Compound, Space group, Case, Method, Remark, Result
ordered In0.25Ga0.75Te0.25Se0.75, P3m1, +1.2% [1-100]/[11-20] shear strain, PBE+D3(BJ), doubtful: the gap is so narrow that the bands may be inverted, me* 0.07 m_e
Si6O, P-31c, -, PBE, -, mean atomic volume 13 Å3/atom